Calculated properties

We ran HSE06 on r2SCAN geometries on a Zn atom (bonded to 4 O; 3.19 Å from the defect) at an O vacancy (charge 0; the missing O was bonded to 2 In and 2 Zn; nearest metals Zn at 1.5 Å, Zn at 1.6 Å, In at 2.3 Å, In at 2.6 Å and Zn at 2.9 Å) in amorphous In-Zn oxide (In:Zn = 1:2) (remark: such values missed their lab check; a learned potential made the glass) and found that its ⁶⁷Zn NQCC (C_Q) is 27.6 MHz.

When (CH₃)₂NNH₂* → CH₃N(CH₂)NH₂* + H* on Mo(110) already carrying 3.6 × 10¹⁴ PF₃/cm² (1.12 nm² of surface per periodic cell) is calculated with harmonic transition-state theory on r2SCAN+rVV10//rev-vdW-DF2 (remark: the same calculation in rev-vdW-DF2 missed its lab check on clean surfaces' barriers; may be too fast, as any rise to the separated fragments isn't counted), the log₁₀ of the forward rate constant k_f (s⁻¹) at 200 °C is 7.1, the log₁₀ of the forward rate constant k_f (s⁻¹) at 300 °C is 8.1 and the log₁₀ of the forward rate constant k_f (s⁻¹) at 400 °C is 8.8.

We ran harmonic transition-state theory on optB88-vdW//rev-vdW-DF2 on splitting of chemisorbed MoOI₃ into adsorbed MoI₃ and an oxygen adatom on Si-terminated Mo₅Si₃(110) (remark: the same calculation in rev-vdW-DF2 missed its lab check on barriers) and found that its log₁₀ of the forward rate constant k_f (s⁻¹) at 200 °C is 10.9, its log₁₀ of the forward rate constant k_f (s⁻¹) at 300 °C is 11.3, its log₁₀ of the forward rate constant k_f (s⁻¹) at 400 °C is 11.5 and its log10(k_rev/s⁻¹) at 300 °C, per site at unit coverages is -0.4.

When an In atom (bonded to 6 O; 3.06 Å from the defect) at interstitial H (charge -1; as H on metal; nearest metals In at 1.9 Å, In at 1.9 Å, In at 2.4 Å, In at 3.1 Å and In at 3.2 Å) in amorphous InGaO_x (In/Ga = 3/1) is calculated with r²SCAN (remark: not checked against measurements; a learned potential made the glass; usually not the lowest form at this charge; without the cell's charged background, about 0.2 eV higher per unit of positive charge; with the core hole its sign may differ), the initial-state In 1s binding energy relative to the average for indium in the defect-free film is -0.23 eV and the initial-state In 1s core-level shift (CLS) from the same atom's binding energy in the pristine structure is -0.07 eV.

We ran TASK on r2SCAN+rVV10 geometries on 2H-phase MoS₂ (P63/mmc) with 1.56% As-for-S substitution (dopant concentration 5.8×10²⁰ cm⁻³) (non-SOC calculation, bulk layered phase, ordered array of charge-neutral dopants, undoped lattice constants from r2SCAN+rVV10) (remark: not checked against measurements) and found that its E_VBM − E_F is 0.309 eV and its Fermi level position below the conduction band minimum is 1.482 eV.

When the CH₃OH* + F* → CH₃O* + HF* step on the (100) surface of Ir is calculated with harmonic transition-state theory on optB88-vdW//rev-vdW-DF2 (remark: the same calculation in rev-vdW-DF2 missed its lab check on barriers), the log10(k_rev/s⁻¹) at 300 °C, per site at unit coverages is 10.8.

We ran HSE06 on P_Si + H near the Si₄O₅N₂/Si(001) interface (7.7 Å from interface 1 on the Si side) (remark: one site in one model; not checked against measurements) and found that its E_bind (isolated H atom reference, E_F = E_V + E_g/2 of Si, > 0 if bound) is 1.19 eV and its BE relative to gas-phase atomic H (E_C − E_F = 0 in Si, positive = favorable binding) is 1.76 eV.

When a vacuum-separated ZrO₂ (110) slab containing 6 cation planes and constructed from the tetragonal structure (space group P42/nmc) (3.6 × 3.6 × 5.2 Å cell setting, each surface with 1 × (2 N in place of 3 O) per 26 Å² cell) is calculated with LDA on r2SCAN+rVV10 geometries (remark: not checked against measurements; the bare film is only metastable; it may have no barrier to the lower form; only metastable), the substitution energy relative to the bare film per 3 O replaced with 2 N, with NH₃ as reactant and H₂O as product (negative if favourable) is 4.732 eV.